Calculated properties

1. CHCHCHCHC/Ru(0001): rev-vdW-DF2 (remark: this method missed its lab check) formation energy (reference species: CH4(g), H2(g)) 3.59 eV
2. CNH2 on Si-terminated NiSi2(111): r²SCAN+rVV10//rev-vdW-DF2 (remark: the same calculation in rev-vdW-DF2 missed its lab check) E_form (ref. CH4(g), NH3(g), H2(g)) 2.84 eV
3. CHCCHCC/Mo(110): rev-vdW-DF2 (remark: this method missed its lab check) formation energy (reference species: CH4(g), H2(g)) 4.07 eV
4. adsorbed SiClI on Ni/Si-terminated NiSi(111): RPBE//rev-vdW-DF2 (remark: the same calculation in rev-vdW-DF2 missed its lab check; the surface itself rearranges; a bond is so stretched that an adsorbate may be little more than its pieces; some starts fell apart, so it may be short-lived) formation energy relative to HCl(g), SiH4(g), HI(g) and H2(g) -1.80 eV
5. one F atom replacing one O atom in amorphous In-Ga-Zn oxide (In:Ga:Zn atomic ratio 3:2:1), O site originally coordinated by two Ga (1.85, 1.97 Å) and two In (2.25, 2.63 Å), Fermi level at the CBM, relative to ½F2 and ½O2: DFT-HSE06 (remark: a learned potential made the glass; not checked against measurements; one site in one model) E_form, charge state +1 -0.49 eV, E_form, charge state -1 0.75 eV
6. Al(CH3)Cp adsorbed on Al/Sc-terminated Al3Sc(111): RPBE//rev-vdW-DF2 (remark: the same calculation in rev-vdW-DF2 missed its lab check) ΔEf (vs. Al(s), CH4(g), H2(g)) 7.05 eV
7. Al(N(CH3)2)(dmap) adsorbed on Al/Ni-terminated NiAl(110), dmap: 1-dimethylamino-2-propoxide: rev-vdW-DF2 (remark: this method missed its lab check) formation energy E_f with respect to solid aluminum and gaseous CH4, H2O, NH3 and H2 2.47 eV
8. oxygen interstitial in low-density a-InGaZnO4 with a density of 5.24 g cm⁻³, at a site where it rests at charge 0 as a peroxide ion, with O bonded to Zn at 1.96 Å, Zn at 2.10 Å, In at 2.23 Å, and O bonded to Zn at 2.01 Å, In at 2.32 Å, Fermi level at the conduction band minimum, against ½O2: HISS (remark: a learned potential made the glass; not checked against measurements, and a related check on crystals missed; one site in one model) E_form, charge state 0 0.79 eV, E_form, charge state -2 -1.80 eV